DFT results

V-Mn compound V$_{3}$Mn (P4/mmm) by PBEsol → density of electronic states g(E) within roughly 0.2 eV on either side of the Fermi level 0.775 states/eV per atom, average electron speed at the Fermi level 4.704 10⁵ m/s, Voigt–Reuss–Hill shear modulus 90.63 GPa, Young's modulus (Voigt–Reuss–Hill average) 240.1 GPa, elastic tensor component C$_{11}$ 402.9 GPa, elastic tensor component C$_{12}$ 151.2 GPa
Hf2CN (P4/nmm) by HSE06 → density of electronic states g(E) within roughly 0.2 eV on either side of the Fermi level 0.148 states/eV per atom
Zr-Rh-Al compound ZrRhAl$_{5}$ (P4/mmm) by rVV10 → density of electronic states g(E) within roughly 0.2 eV on either side of the Fermi level 0.343 states/eV per atom
TiRh7 (Fm-3m), +3% biaxial strain in the (001) plane by LDA → density of electronic states g(E) within roughly 0.2 eV on either side of the Fermi level 0.911 states/eV per atom, energy relative to the unstrained structure 31.99 meV per atom, half-trace of the in-plane stress tensor (compression negative) 12.22 GPa
Mg-Rh-Ag compound Mg$_{4}$RhAg (P4/mmm), at a pressure of 1.5 GPa by PBEsol+SOC → density of electronic states g(E) within roughly 0.2 eV on either side of the Fermi level 0.282 states/eV per atom
Mg-Y-Lu-In compound Mg$_{2}$Y$_{2}$LuIn (P$\bar{3}$m1), -1.5% equibiaxial strain in (0001) by PBEsol → density of electronic states g(E) within roughly 0.2 eV on either side of the Fermi level 0.835 states/eV per atom, energy relative to the unstrained structure 5.028 meV per atom, half-trace of the in-plane stress tensor (compression negative) -2.220 GPa
hafnium indium nitride HfIn$_{3}$N$_{4}$ (Pm$\bar{3}$m), -0.8% equibiaxial strain in (110) by TPSS → density of electronic states g(E) within roughly 0.2 eV on either side of the Fermi level 0.266 states/eV per atom, energy relative to the unstrained structure 1.608 meV per atom, half-trace of the in-plane stress tensor (compression negative) -2.082 GPa
CaLiZrIn (F-43m) by r2SCAN → density of electronic states g(E) within roughly 0.2 eV on either side of the Fermi level 0.720 states/eV per atom, average electron speed at the Fermi level 2.412 10⁵ m/s
Au3O (P-31m) by r2SCAN → density of electronic states g(E) within roughly 0.2 eV on either side of the Fermi level 0.234 states/eV per atom
lithium rhodium nickel carbide LiRh$_{2}$NiC (P4/mmm), at the lattice parameters of MgRh$_{2}$NiC by HSE06 → density of electronic states g(E) within roughly 0.2 eV on either side of the Fermi level 0.252 states/eV per atom, spin polarization P close to the Fermi level -30.00 %, maximum local spin moment 0.870 μB
beta-NiMn by AM05 → density of electronic states g(E) within roughly 0.2 eV on either side of the Fermi level 0.765 states/eV per atom, average electron speed at the Fermi level 3.577 10⁵ m/s, spin polarization P close to the Fermi level -64.08 %, maximum local spin moment 3.406 μB
Mg-Ir-Cu compound Mg$_{3}$Ir$_{2}$Cu (Cmmm) by mBEEF → density of electronic states g(E) within roughly 0.2 eV on either side of the Fermi level 0.231 states/eV per atom